Sn$_3$Ga$_4$MgSr$_2$ (P$\bar{4}$m2) | r2SCAN | maximum ρλ over the transport axes: 88.0 ×10⁻¹⁶ Ω m²